{"formula": "In₂GeTe₄", "sg": "P3, No. 143", "xc": "r2SCAN+rVV10", "ρ_calc [g/cm³]": 5.85, "decomposition energy (negative if stable) [meV/atom]": 18, "E_coh [eV per atom]": 3.08}
{"formula": "Sn3P2", "sg": "R-3m", "xc": "rev-vdW-DF2", "formation enthalpy [eV per atom]": -0.07}
{"formula": "HfTi₆Mn₈Al", "sg": "Pm-3m, No. 221", "xc": "r²SCAN", "net magnetic moment μ [Bohr magnetons per atom]": 0.79}
{"formula": "Zr₂Zn₂Sn", "sg": "Cmmm, No. 65", "xc": "PET-MAD, harmonic, on a structure that the potential relaxed and DFT didn't", "frequency of the softest zone-centre optic mode with a machine-learning interatomic potential (negative when imaginary) [1/cm]": 87, "highest Γ-point phonon frequency without LO-TO splitting (machine-learning potential) [1/cm]": 246, "lowest cell-doubling zone-boundary phonon frequency (MLIP, imaginary modes shown as negative) [1/cm]": 22, "largest imaginary phonon frequency from a machine-learning potential (given as negative, 0 if none) [1/cm]": 0, "maximum phonon frequency (machine-learning potential) [1/cm]": 246, "first moment of the normalised phonon DOS from a machine-learned potential [1/cm]": 145}
{"formula": "CaSc2O3", "sg": "P-3m1", "xc": "HSE", "calculated band-gap energy [eV]": 0.00}
{"formula": "CdMn₂UO₆", "sg": "R3, No. 146", "xc": "HSE", "B (HSE06) [GPa]": 132, "modulus of rigidity from HSE06 [GPa]": 35, "modulus of elasticity (HSE06) [GPa]": 95}
{"formula": "W₂O₅", "sg": "Cm, No. 8", "xc": "r2SCAN+U", "formation enthalpy [eV per atom]": -1.97, "expt.": "W2O5 (phase not stated): formation enthalpy = -337.9 kcal/mol, or -2.093 eV/atom (298 K)"}
{"formula": "GaRuO₄", "sg": "Cmmm, No. 65", "xc": "r²SCAN", "average volume per atom [Å³ per atom]": 10.4}
{"formula": "BeMnCrO4", "sg": "P21/c", "xc": "r2SCAN+U", "bulk modulus K [GPa]": 197}
{"formula": "Fe₄S₃", "sg": "Pna2₁, No. 33", "xc": "r2SCAN+rVV10", "ρ_calc [g/cm³]": 4.37, "decomposition energy (negative if stable) [meV/atom]": 99, "E_coh [eV per atom]": 4.49}
{"formula": "ZnGa₂SiS₆", "sg": "P6₃/mcm, No. 193", "xc": "r2SCAN+rVV10", "net magnetic moment μ [Bohr magnetons per atom]": 0.00}
{"formula": "AgAuRu₂Se₅", "sg": "Pca2₁, No. 29", "xc": "r2SCAN+rVV10", "formation enthalpy [eV per atom]": -0.34}
{"formula": "RbTiCdAs₂", "sg": "Imma, No. 74", "xc": "r²SCAN", "average volume per atom [Å³ per atom]": 27.5}
{"formula": "V₆InSn", "sg": "Amm2, No. 38", "xc": "r²SCAN", "ρ_calc [g/cm³]": 7.14, "decomposition energy (negative if stable) [meV/atom]": 9, "E_coh [eV per atom]": 4.29, "DOS at EF [per eV per atom]": 0.76}
{"formula": "Sc₄MnRh₆Si₆", "sg": "Im-3m, No. 229", "xc": "r²SCAN", "net magnetic moment μ [Bohr magnetons per atom]": 0.00}
{"formula": "FeGeTe₃", "sg": "R-3, No. 148", "xc": "r2SCAN+rVV10", "calculated band-gap energy [eV]": 0.00}
{"formula": "RuRhInSb₄", "sg": "Pc, No. 7", "xc": "r2SCAN+rVV10", "net magnetic moment μ [Bohr magnetons per atom]": 0.00}
{"formula": "LiAlO2", "sg": "I-42d", "xc": "r²SCAN", "ρ_calc [g/cm³]": 2.72, "decomposition energy (negative if stable) [meV/atom]": 30, "E_coh [eV per atom]": 5.65, "expt.": "LiAlO2 (γ, P41212): density = 2.55 g/cm³"}
{"formula": "Al₃O₅H", "sg": "C2/c, No. 15", "xc": "r²SCAN", "formation enthalpy [eV per atom]": -2.91}
{"formula": "TaBeB", "sg": "P-6m2, No. 187", "xc": "r²SCAN", "bulk modulus K [GPa]": 255}
{"formula": "AgTiVO5", "sg": "P21/c", "xc": "r²SCAN", "average volume per atom [Å³ per atom]": 13.1}
{"formula": "TlAgS₂", "sg": "I-4m2, No. 119", "xc": "r²SCAN", "average volume per atom [Å³ per atom]": 24.1}
{"formula": "MnFe3B3", "sg": "Pnma", "xc": "r²SCAN", "net magnetic moment μ [Bohr magnetons per atom]": 1.22}
{"formula": "ZrNiAg2", "sg": "Cmcm", "case": "compare: mixture", "xc": "BEEF-vdW against the same mixture relaxed again", "BEEF-vdW decomposition energy ΔEd (compound minus competing-phase mixture) [meV/atom]": 18}